Computed values

thermal ALD of NbSi2 on Si-terminated NbSi2(10-12) from NbCl5, then Si2Cl6, then H2, doses: 10 Pa for 2 s then 100 Pa for 10 s then 100 Pa for 10 s, with 5 s purges; a mean-field microkinetic model on rev-vdW-DF2 (worse than guessing on published processes) (remark: this model missed its lab check; some by-products' volatility is assumed; saturation is unsure, as dense layers rebuild the surface; no growth of NbSi2, with solid Nb3Cl7 favoured; that may be false, as this functional puts deposition too far uphill); net Nb deposition per ALD cycle at 100 °C: 0.00 atoms/nm²; net Si deposition per ALD cycle at 100 °C: -0.010 atoms/nm²